Simulation summary

1. CdMg2BN3 [No. 194]: DFT-PBEsol ρ 3.717 g/cm^3, ⟨dNN⟩ 1.785 Å, unit-cell parameter a 3.669 Å, cell length c 16.39 Å, average distance from the Cd site to its 3 nearest neighbors 2.118 Å
2. MgNi3 [No. 139]: TM (remark: doubtful: the average over energy may be far from the value at the Fermi level itself, and can even change the other way) mean density of states in a window of roughly ±0.2 eV centred on EF 1.043 states/eV per atom